When LiIrO₃ in C2/m is calculated with r²SCAN, the largest atomic moment is 0.75 μB and the magnetisation is 0.00 T.
We ran r2SCAN+U on FeNbI₇ in Cm (remark: the magnetic order is undecided) and found that its largest atomic moment is 3.57 μB, its magnetisation is 0.00 T and its lead of parallel spins over the best other order is -1 meV per magnetic atom.
We ran r²SCAN on Na₄CoO₄ in Cmcm and found that its largest atomic moment is 2.99 μB, its magnetisation is 0.00 T and its lead of parallel spins over the best other order is -19 meV per magnetic atom.
When Cs₂FeO(SO₄)F in P2₁/m is calculated with r2SCAN+U, the largest atomic moment is 3.86 μB, the magnetisation is 0.00 T and the lead of parallel spins over the best other order is -64 meV per magnetic atom.
We ran r²SCAN on CuCdO₂ in Pmma and found that its largest atomic moment is 0.50 μB, its magnetisation is 0.00 T and its lead of parallel spins over the best other order is -94 meV per magnetic atom.
When PbCu2O4 in I41/a is calculated with r2SCANh, the largest atomic moment is 0.66 μB, the magnetisation is 0.00 T and the lead of parallel spins over the best other order is -2 meV per magnetic atom.
We ran r²SCAN on NaUOsO₆ in Cm and found that its largest atomic moment is 1.18 μB, its magnetisation is 0.00 T and its lead of parallel spins over the best other order is -98 meV per magnetic atom.
We ran r2SCAN+rVV10 on Tl₂CuPdCl₆ in P2₁ (remark: the magnetic order is undecided) and found that its largest atomic moment is 0.57 μB, its magnetisation is 0.05 T and its lead of parallel spins over the best other order is 0.0 meV per magnetic atom.
We ran r²SCAN on Fe₅Co₂Ga in P4/mmm and found that its largest atomic moment is 2.89 μB, its magnetisation is 2.13 T, its size of the spin polarisation at Fermi level is 53 % and its lead of parallel spins over the best other order is 200 meV per magnetic atom.
We ran r2SCAN+U on CsNiPO₄ in Pna2₁ and found that its largest atomic moment is 1.67 μB, its magnetisation is 0.00 T and its lead of parallel spins over the best other order is -1 meV per magnetic atom.
We ran r2SCAN+rVV10 on LiCuCr2Se4 in R3m and found that its largest atomic moment is 2.96 μB, its magnetisation is 0.47 T and its lead of parallel spins over the best other order is 1 meV per magnetic atom.
When manganese(III) hydroxide (Mn(OH)₃) in P1 is calculated with r2SCAN+rVV10, the largest atomic moment is 3.36 μB, the magnetisation is 0.90 T, the size of the spin polarisation at Fermi level is 100 % and the lead of parallel spins over the best other order is 7 meV per magnetic atom.